HfZr2SnS8 (space group I-4)
functional: GGA-PBE
harmonic average of the effective mass of holes over crystal directions: 0.556 m₀

Fe7Pt8Ni (space group Cmmm)
functional: GGA-PBEsol
maximum distance from Pt to its first-shell neighbors: 2.695 angstrom